crystal	space group	method	remark	mixing enthalpy with respect to F-43m Mg4SnSiO8 and F-43m Cd4SnSiO8 [meV per atom]
Mg2Cd2SnSiO8	Imm2	DFT-PBE	doubtful: it includes the strain energy of another functional's geometry	39.42